compound	symmetry	case	method	remark	valence band maximum below the vacuum level [eV]
AlAsSiS	P3m1, No. 156	2D form, layer count 1	HSE06+D3	doubtful	6.24
Sr2SnO2S2(010) slab	C2/m, No. 12	t_film = 5.7 Å	hybrid DFT (HSE06)	-	4.44